Computed values

substrate-free ZrO2 film 6 cation layers thick, cut parallel to the (101) plane of the tetragonal P42/nmc crystal, indexed on a 3.6 × 3.6 × 5.2 Å cell, 1×2 cell, bare, 2 Al for Zr and 1 O vacancy per 91 Å² cell, dopants in the outermost cation layer by r2SCAN on r2SCAN+rVV10 geometries (remark: the same calculation in r2SCAN+rVV10 missed its lab check) => dopant segregation energy referenced to the central layers of the film (negative values favour segregation) -0.445 eV per Al
gas-phase dissociation Hf(OMe)4(SMe2) → Hf(OMe)4 + Me2S by B2GP-PLYP-D3(BJ)//ωB97X-D3(BJ) (remark: not checked against measurements) => dissociation energy at 0 K 0.49 eV
indium antimonide-I, Au_i by HSE06 + a hydrogenic model with r2SCAN's band mass (remark: an unsure finite-size correction; a lower state may be missing; spin-orbit coupling matters here, and is left out; less sure for a partly filled d or f shell; this method missed its lab check) => donor level (+/0) above E_v 0.36 eV, donor level (+/0) below E_c 0.00 eV
diamond cubic silicon [Fd-3m], Ni_i-Se_Si pair, charge +1, spin 1/2, about Cs symmetry, nucleus: Se with 1 Ni at 2.43 Å and 4 Si at 2.46 to 2.68 Å, part of the defect, 2.49 Å from the atom with the most spin by r2SCAN on HSE06 geometries (remark: probably depends on the cell's size; the isotropic part lacks core polarization; in a test radical the isotropic part was over 25% off the all-electron value) => A_iso(⁷⁷Se) 1709 MHz, anisotropic ⁷⁷Se hyperfine coupling constant b (A∥ = a + 2b) -8.02 MHz